According to r2SCAN, by a search for non-collinear orders, GdGa2 (space group P6/mmm) has a net magnetic moment (non-collinear calculation) of 0.00 μB per formula unit.

At the r2SCAN, by a search for non-collinear orders level, GeMnY (space group Pnma) shows a net magnetic moment (non-collinear calculation) of 0.00 μB per formula unit.

According to r2SCAN, by a search for non-collinear orders, AuHgMn (space group I4mm) has a net magnetic moment (non-collinear calculation) of 4.48 μB per formula unit.